* Pt3AuZn2(110) surface [No. 123], 10.1-Å-thick slab: HSE06 work function 4.93 eV
* hexagonal zirconium monoxide(10-10) surface [No. 189], 12.1-Å-thick slab: v2-sregTM work function 3.72 eV
* IrSn4, (100) film, about 13 Å thick, with Ge for the outermost Sn: PBEsol work function 4.52 eV
* Pd2TeSe6(0001) surface [No. 162], 9.7-Å-thick slab: PBEsol work function 5.09 eV
* CoAl3(100) surface [No. 136], 15.5-Å-thick slab: r2SCAN work function 4.35 eV
* MoRh4Pt4(100) surface [No. 139], 4.1-Å-thick slab: r2SCAN+SOC work function 5.25 eV
* Nb6Cr7(10-11) surface [No. 166], 8.3-Å-thick slab: r2SCAN work function 3.91 eV
* Mg4IrRh3 [R-3m], (10-10) surface, 3.8 Å film: r2SCAN work function 3.16 eV
* HfNbSnS6 [P312], sheet, 1 layer: LDA work function 6.21 eV
* C14 Laves phase ScTc2(10-10) surface [No. 194], 9.0-Å-thick slab: r2SCAN+SOC work function 3.60 eV
* Pd2AsTe(100) surface [No. 14], 8.1-Å-thick slab: r2SCAN+D3(BJ) work function 4.75 eV
* CoPt3(11-20) surface [No. 166], 5.4-Å-thick slab: optB88-vdW work function 5.33 eV
* CaPdPtGe2 [I-4m2], (100) surface, 8.6 Å film: MGGAC work function 4.05 eV
* Ca2PtAs2 [C2/m], (110) surface, 7.9 Å film: PBEsol work function 4.09 eV
* Nb2W [I4/mmm], (001) surface, 19.4 Å film: PBEsol work function 3.93 eV
* V11Fe [Immm], (001) surface, 18.6 Å film: r2SCAN+rVV10 work function 4.97 eV